First-principles data

formula & space group & case & functional & E(ε) − E(0) [meV atom⁻¹] & average in-plane normal stress (+ tensile, − compressive) [GPa] \\
\hline
InTe & R-3m, no. 166 & (0001) biaxial strain, ε = -0.8% & rev-vdW-DF2 & 1.032 & -0.467 \\